Formula  System  Theory  Remark  Molecular adsorption energy (negative if bound) [eV]
W (110), bare  tetrakis(dimethylamido)zirconium adsorbed on a full inhibitor layer of butanethiol (bound by BuSH → C4H9S* + ½ H2; 6.1 per nm²), cell footprint 1.48 nm²  r2SCAN+rVV10  not checked against measurements  -0.48
bare Cu(111)  Co(CO)3(NO) adsorbed on a full inhibitor layer of aniline (bound by aniline → C6H6N* + ½ H2; 5.4 per nm²), less one molecule per cell,, 1.48 nm² cell  rev-vdW-DF2//r2SCAN+rVV10  not checked against measurements  -0.24
Ru (0001), bare  dimethylbis(methylcyclopentadienyl)hafnium adsorbed on a full inhibitor layer of butanethiol (bound by BuSH → C4H9S* + ½ H2; 5.7 per nm²), cell footprint 1.57 nm²  rev-vdW-DF2//r2SCAN+rVV10  not checked against measurements  -0.51
amorphous Al2O3 with 7.2 OH per nm²  MoOF4 adsorbed on a full inhibitor layer of acetic acid (bound by AcOH + OH* → C2H3O2* + H2O; 5.4 per nm²), 1.11 nm² cell  HSE06-D3(BJ)//r2SCAN+rVV10  not checked against measurements; one patch of a glass that a learned potential made; the reference layer relaxed to a lower form; the slab has a lower form  -1.13
amorphous HfO$_2$ film surface with an areal OH density of 6.7/nm²  tetrakis(dimethylamido)hafnium adsorbed on a full inhibitor layer of 1-hexyne (bound by BuCCH + OH* → C6H9* + H2O; 5.0 per nm²), cell footprint 1.19 nm²  ωB97M-V//r2SCAN+rVV10  not checked against measurements; one patch of a glass that a learned potential made  -0.88
amorphous Si$_3$N$_4$ with surface densities of 4.3 NH$_2$ and 4.3 NH per nm²  tetrakis(dimethylamido)hafnium adsorbed on a full inhibitor layer of benzoic acid (bound by PhCOOH + NH2* → C7H5O2* + NH3; 4.3 per nm²), cell footprint 1.16 nm²  r2SCAN+rVV10  not checked against measurements; one patch of a glass that a learned potential made; the slab has a lower form  -0.76
bare (100) face of TiN  (1,3-cyclohexadiene)(p-cymene)ruthenium adsorbed on a full inhibitor layer of butanethiol (bound by BuSH → C4H9S* + ½ H2; 5.6 per nm²), cell footprint 1.78 nm²  optB88-vdW//r2SCAN+rVV10  not checked against measurements; its electronic state is in doubt; the reference layer relaxed to a lower form  -0.75
Co (0001), bare  bis(cyclopentadienyl)cobalt adsorbed on a full inhibitor layer of butanethiol (bound by BuSH → C4H9S* + ½ H2; 6.1 per nm²), less one molecule per cell,, cell footprint 1.47 nm²  rev-vdW-DF2//r2SCAN+rVV10  not checked against measurements; its electronic state is in doubt  -0.44
hydroxylated monoclinic ZrO$_2$($\bar{1}$11) with 4.5 bridging OH nm⁻²  tricarbonyl(trimethylenemethane)ruthenium adsorbed on a full inhibitor layer of ethanol (bound by EtOH + OH* → C2H5O* + H2O; 4.5 per nm²), less one molecule per cell,, cell footprint 1.33 nm²  HSE06-D3(BJ)//r2SCAN+rVV10  not checked against measurements  -0.89
bare WC(0001) with an outermost W layer  tetrakis(dimethylamido)hafnium adsorbed on a full inhibitor layer of aniline (bound by aniline → C6H6N* + ½ H2; 3.4 per nm²), cell footprint 0.88 nm²  optB88-vdW//r2SCAN+rVV10  not checked against measurements; crowded by its periodic images; the layer has a lower form  -1.23
amorphous RuO$_2$ film on Ru(0001) bearing 3.8 OH/nm² (model of the native oxide on Ru)  HfCl4 adsorbed on a full inhibitor layer of pyridine (bound by pyridine → pyridine*; 1.9 per nm²), cell footprint 1.57 nm²  optB88-vdW//r2SCAN+rVV10  not checked against measurements; its electronic state is in doubt; one patch of a glass that a learned potential made; the reference layer relaxed to a lower form  -2.78
4H-SiC(0001), with one H on each top Si atom  MoCl5 adsorbed, 0.98 nm² cell  rev-vdW-DF2//r2SCAN+rVV10  not checked against measurements; on the hexagonally stacked one of this polytype's two terraces  -0.35
Mo (110), bare  MoCl5 adsorbed on a full inhibitor layer of butyltrihydroxysilane (bound by Si(nBu)(OH)3 → SiC4H11O3* + ½ H2; 5.2 per nm²), less one molecule per cell,, cell footprint 1.54 nm²  optB88-vdW//r2SCAN+rVV10  not checked against measurements; includes a rearrangement of the surface; the adsorbed precursor is ionized, so this holds only at about one per cell; the reference layer relaxed to a lower form  -1.74
Rh (111), bare  MoF6 adsorbed, cell footprint 0.99 nm²  rev-vdW-DF2//r2SCAN+rVV10  this method missed its lab check on desorption; its electronic state is in doubt; r2SCAN+rVV10's magnetism here may be an artefact  -0.88
α-cristobalite SiO$_2$(101) (Si-H coverage 4.9 nm⁻²)  (1-ethyl-1,4-cyclohexadiene)(ethylbenzene)ruthenium adsorbed, cell footprint 1.63 nm²  optB88-vdW//r2SCAN+rVV10  not checked against measurements  -0.91
Si(100)-(2×1) with Cl-Si-Si-Cl surface dimers (one Cl per dimer atom)  MoOCl4 adsorbed, cell footprint 1.18 nm²  optB88-vdW//r2SCAN+rVV10  not checked against measurements  -0.58